Q: What does HSE06 (partly with r2SCAN force constants) + T-matrix and Boltzmann transport give for a Mo atom occupying a Si lattice site in β-SiC (q = +2, without phonon-carrier scattering) (remark: the same calculation in r2SCAN missed its lab check on dopants that give free carriers; the defect's scattering is probably a little low; may not be converged in the phonon mesh; from a small supercell, whose images affect the defect strongly)?
A: The lattice thermal conductivity at 300 K (1e17 defects/cm³) is 538 W/(m K), the lattice thermal conductivity at 300 K (1e18 defects/cm³) is 511 W/(m K), the lattice thermal conductivity at 300 K (1e19 defects/cm³) is 399 W/(m K) and the lattice thermal conductivity at 300 K (1e20 defects/cm³) is 206 W/(m K).